Simulation summary

Task: estimate the PBEsol result for Cu5Zn6 (space group Immm).
Answer: N(E) within ~0.4 eV of E_F 0.271 states/eV per atom

Task: estimate the OFR2 result for P substituting for As in BaInAs (space group Pnma) (25% P).
Answer: N(E) within ~0.4 eV of E_F 0.214 states/eV per atom

Q: What does r2SCAN give for a Sb(S) center in chalcopyrite copper aluminium disulphide (on 1 of 16 sublattice sites)?
A: The total magnetization of the cell is 0.998 μ_B and the largest single-site spin moment (m_max) is 0.210 μ_B.

Task: estimate the r2SCAN+D3(BJ) result for ZrSn2S2Se4 (space group Cm).
Answer: mean atomic volume 25.3 A^3/atom

Q: What does PBEsol give for a (100) film of HfRhPtIn (about 8 Å thick)?
A: The lattice parameter a is 4.199 Å, the b lattice parameter is 7.594 Å, the mean NN distance is 2.736 Å and the separation of the outermost nuclei along the surface normal is 6.964 Å.

Q: What does PBEsol give for the (010) facet of MoInO4 (space group Cmmm, #65) (d_slab = 13.6 Å) (remark: doubtful: the cell isn't fully relaxed)?
A: The work function is 4.66 eV.

Q: What does r2SCAN+SOC give for the (100) surface of Si2CSn (space group Fmm2) (9.2 Å film)?
A: The calculated energy gap is 0.80 eV.

Q: What does rVV10 give for a neutral H vacancy (site 3 of 3) in LiH3NI (space group P21) (24-atom cell)?
A: The total magnetization of the cell is 1 μ_B.

Q: What does r2SCAN give for the (10-10) facet of Mg4NiAu2 (space group R-3m, #166) (d_slab = 3.9 Å)?
A: The mean NN distance is 2.596 Å, the slab thickness between the outermost nuclei is 3.182 Å and the min. internuclear distance is 2.420 Å.

Q: What does LDA give for a neutral V(Te) center (site 1 of 2) in Ge6SSe3Te2 (space group P1, #1) (36-atom simulation cell, with respect to the elemental phases) (remark: doubtful: it includes the strain energy of another functional's geometry)?
A: The formation enthalpy is 2.27 eV.

Task: estimate the r2SCAN result for YPd3Ga4 (space group P4/mmm, #123).
Answer: N(E) within ~0.4 eV of E_F 0.453 states/eV per atom

Task: estimate the MACE-MPA-0 (machine-learned potential) result for the (010) surface of Ir3B2 (space group Fdd2) (12.0 Å film).
Answer: surface energy σ 2.54 J m⁻²

Q: What does r2SCAN give for RuPt2Au (space group R-3m, #166)?
A: The mean atomic volume is 15.4 A^3/atom.

Q: What does HISS give for NaCuZr2F11 (space group P-1) (remark: doubtful)?
A: The calculated largest E_g near the Fermi energy is 6.551 eV.

Q: What does PBEsol+D3 give for AgTeO3 (space group C2/m, #12)?
A: The N(E) within ~0.4 eV of E_F is 0.414 states/eV per atom.

Task: estimate the r2SCAN+rVV10 result for a freestanding sheet of CoFCl (space group P21/m, #11) (2L).
Answer: magnetic moment per atom 1.00 μ_B/atom